We ran PBEsol with a finer k-mesh on r2SCAN+rVV10 geometries on the TiN/o-Hf0.5Zr0.5O2/TiN stack in short circuit ((001)-oriented Pca2_1 film, Ti-terminated (111) electrodes) (N = 8 cation planes, ordered alloy, strained rock-salt TiN fitted to the film, atomically sharp single-domain model, polarization referenced to cubic fluorite, W replacing the electrode metal in the plane touching the top interface, polarization directed toward the top interface) (remark: the same calculation in HSE06 missed its lab check) and found that its electron Schottky barrier height with polarization pointing away from the interface is 0.78 eV, its electron Schottky barrier height with polarization pointing toward the interface is 1.37 eV, its hole barrier height for polarization directed away from the interface is 3.26 eV and its hole Schottky barrier height with polarization pointing toward the interface is 2.67 eV.
When a (001) slab of HfO2 in the monoclinic P21/c phase between shorted Ru(0001) capacitor plates (8 cation planes thick, clamped to the polar phase's lattice, twofold axis a along the polar phase's long axis, hcp Ru strained to fit the film, abrupt single-domain model) is calculated with TASK on r2SCAN+rVV10 geometries (remark: the same calculation in HSE06 missed its lab check; the electrode is strained by up to 6.4%), the two-interface average electron barrier Φe is 1.90 eV and the ΦBp (mean of top and bottom interfaces) is 3.59 eV.
We ran r2SCAN+rVV10 on a shorted capacitor of polar (Pca21) Hf0.5Zr0.5O2 (001) between W(110) electrodes (8 cation planes thick, ordered alloy, bcc W strained to fit the film, abrupt single-domain model, polarization counted from cubic fluorite, with Nb in place of the metal of the electrode's first plane at its top interface, polarized away from the top interface) (remark: the same calculation in HSE06 missed its lab check) and found that its electron Schottky barrier height with polarization pointing away from the interface is 1.16 eV, its electron Schottky barrier height with polarization pointing toward the interface is 2.03 eV, its hole barrier height for polarization directed away from the interface is 3.47 eV and its hole Schottky barrier height with polarization pointing toward the interface is 2.60 eV.
When the Pt(001)/P4mm-BaTiO3(001)/Pt(001) junction in short circuit (thickness 17 cation planes, BaO ends, fcc Pt electrodes strained to the ferroelectric, ideal sharp monodomain model, complete Pb replacement of the top interface's outermost cations, P pointing away from the top interface) is calculated with RPBE on r2SCAN+rVV10 geometries (remark: the same calculation in HSE06 missed its lab check), the electron Schottky barrier height with polarization pointing away from the interface is 0.72 eV, the electron Schottky barrier height with polarization pointing toward the interface is 0.98 eV, the hole barrier height for polarization directed away from the interface is 1.20 eV and the hole Schottky barrier height with polarization pointing toward the interface is 0.94 eV.
We ran HSE06 band edges on the r2SCAN+rVV10 line-up on the short-circuited Ir/o-Hf0.5Zr0.5O2/Ir heterostructure (polar Pca2_1 phase, all layers (111)-oriented) (6 cation planes thick, ordered alloy, fcc Ir strained to fit the film, abrupt single-domain model, polarization counted from cubic fluorite, with 1/2 O removed and 1/2 N added for each outermost cation at its top interface, polarized away from the top interface) (remark: this method missed its lab check) and found that its electron Schottky barrier height with polarization pointing away from the interface is 2.42 eV, its electron Schottky barrier height with polarization pointing toward the interface is 2.71 eV, its hole barrier height for polarization directed away from the interface is 3.33 eV and its hole Schottky barrier height with polarization pointing toward the interface is 3.04 eV.
When a shorted capacitor of polar (Pca21) ZrO2 (001) between Mo(110) electrodes (8 cation planes thick, bcc Mo strained to fit the film, abrupt single-domain model, polarization counted from cubic fluorite, with 1/2 O added and 1/2 H added for each outermost cation at its top interface, polarized toward the top interface) is calculated with TASK on r2SCAN+rVV10 geometries (remark: the same calculation in HSE06 missed its lab check), the electron Schottky barrier height with polarization pointing away from the interface is 1.70 eV, the electron Schottky barrier height with polarization pointing toward the interface is 1.61 eV, the hole barrier height for polarization directed away from the interface is 3.42 eV and the hole Schottky barrier height with polarization pointing toward the interface is 3.50 eV.
We ran spin-polarized r2SCAN+rVV10 on geometries relaxed without spin on the RuO2/o-Hf0.5Zr0.5O2/RuO2 stack in short circuit ((001)-oriented Pca2_1 film, O-terminated (100) electrodes) (8 cation planes thick, ordered alloy, rutile RuO2 strained to fit the film, abrupt single-domain model, polarization counted from cubic fluorite, with 1 O added for each outermost cation at its top interface, polarized toward the top interface) (remark: the same calculation in HSE06 missed its lab check; carriers spilled into the film in r2SCAN+rVV10, so barriers and fields reflect a pinned band edge, not the interface) and found that its electron Schottky barrier height with polarization pointing away from the interface is 3.72 eV, its electron Schottky barrier height with polarization pointing toward the interface is 5.19 eV, its hole barrier height for polarization directed away from the interface is 0.96 eV and its hole Schottky barrier height with polarization pointing toward the interface is -0.52 eV.
When the short-circuited Pt/o-Hf0.5Zr0.5O2/Pt heterostructure (polar Pca2_1 phase, all layers (111)-oriented) (6 cation planes thick, ordered alloy, fcc Pt strained to fit the film, abrupt single-domain model, polarization counted from cubic fluorite, with 1/2 O added for each outermost cation at its top interface, polarized away from the top interface) is calculated with HSE06 band edges on the r2SCAN+rVV10 line-up (remark: this method missed its lab check; an electrode reconstructed), the electron Schottky barrier height with polarization pointing away from the interface is 3.62 eV, the electron Schottky barrier height with polarization pointing toward the interface is 2.84 eV, the hole barrier height for polarization directed away from the interface is 2.11 eV and the hole Schottky barrier height with polarization pointing toward the interface is 2.88 eV.
When a shorted Hf0.5Zr0.5O2 FeCAP (Pca21 phase, (001) orientation) with RuAl(110) on both sides (thickness 8 cation planes, ordered alloy, CsCl-structured RuAl at the film's in-plane lattice, abrupt single-domain model, polarization from the cubic fluorite reference, 1/2 O per outermost cation added at the top interface, P pointing up, toward the top interface) is calculated with HSE06 band edges on the r2SCAN+rVV10 line-up (remark: this method missed its lab check), the electron Schottky barrier height with polarization pointing away from the interface is 2.03 eV, the electron Schottky barrier height with polarization pointing toward the interface is 2.06 eV, the hole barrier height for polarization directed away from the interface is 3.73 eV and the hole Schottky barrier height with polarization pointing toward the interface is 3.70 eV.
When a shorted capacitor of wurtzite Al0.67Sc0.33N (0001) between Pt(111) electrodes (8 cation planes thick, ordered alloy with zigzag chains of the rarer cation, fcc Pt strained to fit the film, abrupt single-domain model, with Ti in place of the metal of the electrode's first plane at its top interface, polarized toward the top interface) is calculated with r2SCAN+rVV10 (remark: the same calculation in HSE06 missed its lab check; an electrode reconstructed), the electron Schottky barrier height with polarization pointing away from the interface is 1.71 eV, the electron Schottky barrier height with polarization pointing toward the interface is 0.85 eV, the hole barrier height for polarization directed away from the interface is 1.38 eV and the hole Schottky barrier height with polarization pointing toward the interface is 2.23 eV.
When a shorted capacitor of wurtzite Al0.67Sc0.33N (0001) between Mo(110) electrodes (8 cation planes thick, ordered alloy with zigzag chains of the rarer cation, bcc Mo strained to fit the film, abrupt single-domain model, with 1/3 H added for each outermost cation at its top interface, polarized away from the top interface) is calculated with PBEsol on r2SCAN+rVV10 geometries (remark: the same calculation in HSE06 missed its lab check), the electron Schottky barrier height with polarization pointing away from the interface is 0.85 eV, the electron Schottky barrier height with polarization pointing toward the interface is 1.15 eV, the hole barrier height for polarization directed away from the interface is 1.97 eV and the hole Schottky barrier height with polarization pointing toward the interface is 1.67 eV.
We ran spin-polarized r2SCAN+rVV10 on geometries relaxed without spin on a shorted capacitor of wurtzite ZnO (0001) between V-ended VN(111) electrodes (8 cation planes thick, rock-salt VN strained to fit the film, single domain) (remark: the same calculation in HSE06 missed its lab check; an electrode reconstructed; an interface reacted; carriers spilled into the film in r2SCAN+rVV10, so barriers and fields reflect a pinned band edge, not the interface) and found that its electron Schottky barrier height with polarization pointing away from the interface is -1.04 eV, its electron Schottky barrier height with polarization pointing toward the interface is 0.24 eV, its hole barrier height for polarization directed away from the interface is 2.22 eV and its hole Schottky barrier height with polarization pointing toward the interface is 0.94 eV.
We ran r2SCAN+rVV10 on the Cr(001)/P4mm-PbZr0.5Ti0.5O3(001)/Cr(001) junction in short circuit (17 cation planes thick, ending in (Zr,Ti)O2, ordered alloy, bcc Cr strained to fit the film, abrupt single-domain model) (remark: the same calculation in HSE06 missed its lab check; carriers spilled into the film in r2SCAN+rVV10, so barriers and fields reflect a pinned band edge, not the interface) and found that its electron Schottky barrier height with polarization pointing away from the interface is 0.65 eV, its electron Schottky barrier height with polarization pointing toward the interface is -0.07 eV, its hole barrier height for polarization directed away from the interface is 2.16 eV and its hole Schottky barrier height with polarization pointing toward the interface is 2.89 eV.
We ran PBEsol on r2SCAN+rVV10 geometries on a shorted capacitor of wurtzite Zn0.67Mg0.33O (0001) between Al-ended CoAl(001) electrodes (8 cation planes thick, ordered alloy with zigzag chains of the rarer cation, CsCl-type CoAl strained to fit the film, single domain) (remark: the same calculation in HSE06 missed its lab check; an interface reacted; sensitive to the k-mesh; carriers spilled into the film in r2SCAN+rVV10, so barriers and fields reflect a pinned band edge, not the interface) and found that its electron Schottky barrier height with polarization pointing away from the interface is -0.48 eV, its electron Schottky barrier height with polarization pointing toward the interface is -0.69 eV, its hole barrier height for polarization directed away from the interface is 2.10 eV and its hole Schottky barrier height with polarization pointing toward the interface is 2.32 eV.
When a short-circuited metal-insulator-metal stack (metal: Ag(111), insulator: wurtzite Ga0.67Sc0.33N(0001)) (tFE = 8 cation layers, ordered alloy (minority-cation zigzag chains), Ag (fcc) strained to the FE, abrupt interfaces, single domain) is calculated with HSE06 band edges on the r2SCAN+rVV10 line-up (remark: this method missed its lab check), the electron Schottky barrier height with polarization pointing away from the interface is 2.75 eV, the electron Schottky barrier height with polarization pointing toward the interface is 1.97 eV, the hole barrier height for polarization directed away from the interface is 1.52 eV and the hole Schottky barrier height with polarization pointing toward the interface is 2.31 eV.
When a shorted capacitor of tetragonal (P4mm) KNbO3 (001) between V(001) electrodes (17 cation planes thick, ending in KO, bcc V strained to fit the film, started as one domain, polarity named as it started) is calculated with LDA on r2SCAN+rVV10 geometries (remark: the same calculation in HSE06 missed its lab check; the electrode is strained by up to 5.8%; the film split into two opposed domains, so its polarization and field are only means; sensitive to the k-mesh; carriers spilled into the film in r2SCAN+rVV10, so barriers and fields reflect a pinned band edge, not the interface; rough, as the potential in the film isn't linear), the electron Schottky barrier height with polarization pointing away from the interface is -0.49 eV, the electron Schottky barrier height with polarization pointing toward the interface is -0.50 eV, the hole barrier height for polarization directed away from the interface is 1.98 eV and the hole Schottky barrier height with polarization pointing toward the interface is 1.99 eV.
We ran LDA on r2SCAN+rVV10 geometries on a shorted capacitor of polar (Pca21) ZrO2 (001) between Au(111) electrodes (8 cation planes thick, fcc Au strained to fit the film, abrupt single-domain model, polarization counted from cubic fluorite) (remark: the same calculation in HSE06 missed its lab check; an electrode reconstructed) and found that its electron Schottky barrier height with polarization pointing away from the interface is 2.33 eV, its electron Schottky barrier height with polarization pointing toward the interface is 2.49 eV, its hole barrier height for polarization directed away from the interface is 1.53 eV and its hole Schottky barrier height with polarization pointing toward the interface is 1.37 eV.
We ran PBEsol with a finer k-mesh on r2SCAN+rVV10 geometries on a short-circuited TiN(001)/PbZr0.5Ti0.5O3(001)/TiN(001) heterostructure with PbZr0.5Ti0.5O3 in the tetragonal P4mm phase (16 cation planes thick, ending in (Zr,Ti)O2 below and PbO above, ordered alloy, rock-salt TiN strained to fit the film, abrupt single-domain model, polarized away from the top interface) (remark: the same calculation in HSE06 missed its lab check; the electrode is strained by up to 5.5%; sensitive to spin; carriers spilled into the film in r2SCAN+rVV10, so barriers and fields reflect a pinned band edge, not the interface; electrons in the film probably pin an interface's barrier) and found that its electron Schottky barrier height with polarization pointing away from the interface is 0.13 eV, its electron Schottky barrier height with polarization pointing toward the interface is -0.23 eV, its hole barrier height for polarization directed away from the interface is 2.26 eV and its hole Schottky barrier height with polarization pointing toward the interface is 2.62 eV.
When the TaN/o-Hf0.5Zr0.5O2/TaN stack in short circuit ((001)-oriented Pca2_1 film, Ta-terminated (111) electrodes) (thickness 8 cation planes, ordered alloy, NaCl-type TaN strained to the film, abrupt single-domain model, cubic fluorite as the polarization reference, top interface with 1/2 additional F per outermost cation, polarization down (away from the top)) is calculated with LDA on r2SCAN+rVV10 geometries (remark: the same calculation in HSE06 missed its lab check; an electrode reconstructed), the electron Schottky barrier height with polarization pointing away from the interface is 1.09 eV, the electron Schottky barrier height with polarization pointing toward the interface is 1.50 eV, the hole barrier height for polarization directed away from the interface is 2.91 eV and the hole Schottky barrier height with polarization pointing toward the interface is 2.50 eV.
We ran RPBE on r2SCAN+rVV10 geometries on the short-circuited Ru/wz-Al0.67Sc0.33N/Ru heterostructure with all layers (0001)-oriented (8 cation planes thick, ordered alloy with zigzag chains of the rarer cation, hcp Ru strained to fit the film, abrupt single-domain model, with 2/3 N added for each outermost cation at its top interface, polarized away from the top interface) (remark: the same calculation in HSE06 missed its lab check) and found that its electron Schottky barrier height with polarization pointing away from the interface is 2.16 eV, its electron Schottky barrier height with polarization pointing toward the interface is 1.42 eV, its hole barrier height for polarization directed away from the interface is 0.63 eV and its hole Schottky barrier height with polarization pointing toward the interface is 1.36 eV.
We ran PBEsol with a finer k-mesh on r2SCAN+rVV10 geometries on a shorted Mo(110)/w-Al0.67Sc0.33N(0001)/W(110) stack, listed bottom/film/top (8 cation planes thick, ordered alloy with zigzag chains of the rarer cation, bcc Mo and bcc W strained to fit the film, abrupt single-domain model, polarized toward the top interface) (remark: the same calculation in HSE06 missed its lab check) and found that its electron Schottky barrier height with polarization pointing away from the interface is 0.86 eV, its electron Schottky barrier height with polarization pointing toward the interface is 1.23 eV, its hole barrier height for polarization directed away from the interface is 2.01 eV and its hole Schottky barrier height with polarization pointing toward the interface is 1.64 eV.
When a (001) slab of Hf0.5Zr0.5O2 in the monoclinic P21/c phase between shorted Rh(110) capacitor plates (8 cation planes thick, ordered alloy, clamped to the polar phase's lattice, twofold axis a along the polar phase's long axis, fcc Rh strained to fit the film, abrupt single-domain model) is calculated with HSE06 band edges on the r2SCAN+rVV10 line-up (remark: this method missed its lab check), the two-interface average electron barrier Φe is 1.86 eV and the ΦBp (mean of top and bottom interfaces) is 3.59 eV.
When an Ir(001) top electrode / P4mm BaTiO3(001) / SrO-terminated SrRuO3(001) bottom electrode stack under short-circuit conditions (17 cation planes, TiO2-terminated, cubic perovskite SrRuO3 and fcc Ir electrodes strained to the film, abrupt single-domain model, P down after spontaneous switching from P up) is calculated with spin-polarized r2SCAN+rVV10 on geometries relaxed without spin (remark: the same calculation in HSE06 missed its lab check; sensitive to spin; a band edge is near the Fermi level in r2SCAN+rVV10, so carriers may spill into the film), the electron Schottky barrier height with polarization pointing away from the interface is 0.44 eV, the electron Schottky barrier height with polarization pointing toward the interface is 0.05 eV, the hole barrier height for polarization directed away from the interface is 1.78 eV and the hole Schottky barrier height with polarization pointing toward the interface is 2.17 eV.
When a hexagonal wurtzite Zn0.67Mg0.33O(0001) slab between the Al-terminated (001) surfaces of two IrAl electrodes shorted together (t = 8 cation planes, ordered alloy with the scarcer cation in zigzag chains, IrAl (CsCl structure) with in-plane lattice set to the film's, uniformly polarized) is calculated with r2SCAN+rVV10 (remark: the same calculation in HSE06 missed its lab check; the electrode is strained by up to 6.2%; an interface reacted; a band edge is near the Fermi level in r2SCAN+rVV10, so carriers may spill into the film), the electron Schottky barrier height with polarization pointing away from the interface is -0.83 eV, the electron Schottky barrier height with polarization pointing toward the interface is -0.17 eV, the hole barrier height for polarization directed away from the interface is 2.96 eV and the hole Schottky barrier height with polarization pointing toward the interface is 2.29 eV.